Computed values

| Formula | System | Method | Remark | C_Q(¹⁷O) [MHz] |
|---|---|---|---|---|
| amorphous InGaZnO₄ (a-InGaZnO₄) | O atom (bonded to 1 In, 1 Ga and 1 Zn; 3.53 Å from the defect) at interstitial H (charge -1; as a hydroxyl; nearest metals In at 2.6 Å, Zn at 2.6 Å, Ga at 2.7 Å, Ga at 2.8 Å and In at 3.0 Å) | LAK on r2SCAN geometries | such values missed their lab check; a learned potential made the glass; metals trap two of the electrons, and in HSE06 such forms are almost never as stable as charge +1; includes a lasting rearrangement of the glass | 5.47 |